{"formula": "adsorbate-free Ta (110) facet", "case": "Hf atom (in C6H18HfN3; bonded to 3 N, and to Ta of the surface) of the adsorbed product of the step Hf(NMe2)4 → Hf(NMe2)3* + NMe2*, surface coverage 0.81 nm⁻²", "xc": "r2SCAN ΔSCF on r2SCAN+rVV10 geometries", "remark": "its lab check passed, but had no case like this; its calibration, in a metal, may not carry over; the product may have lower forms; less sure for a transition metal in a compound", "Hf 4f7/2 binding energy (referenced to the Fermi level, calibrated to one measured line) [eV]": 14.88}
{"formula": "β-Ga2O3", "sg": "C2/m", "case": "C on O's site next to C on O's site, charge +1, spin 1/2, on the O site with 3 Ga at a mean 1.91 Å and the O site with 3 Ga at a mean 1.91 Å, about Ci symmetry, nucleus: O with 4 Ga at 1.90 to 2.11 Å, 3.18 Å from the atom with the most spin, mean of 2 alike", "xc": "r2SCAN on HSE06 geometries", "electric quadrupole interaction constant eQV_zz/h of O-17 [MHz]": -2.54, "Voronoi spin population of the atom [electrons]": 0.016}
{"formula": "intergranular aluminum diffusion along the Σ3(111)[1-10] symmetrical tilt boundary in fcc rhodium", "xc": "RPBE", "remark": "the same calculation in r2SCAN missed its lab check", "Em of the Al–vacancy complex on Rh sites, ∥ [1-10] [eV]": 1.58, "Em of the Al–vacancy complex on Rh sites, ∥ [11-2] [eV]": 1.58}
{"formula": "bare Pd(111)", "case": "ordered monolayer of the amine C6H7N (R-NH2 → RNH2*, R = phenyl)", "xc": "rev-vdW-DF2", "remark": "not checked against measurements; r2SCAN+rVV10's magnetism here may be an artefact; a small difference, which magnifies errors; at one density or more, not every molecule is bonded to the surface", "ΔE per added molecule (3.81 → 4.36 molecules/nm², ΔE < 0 favorable) [eV]": -0.5}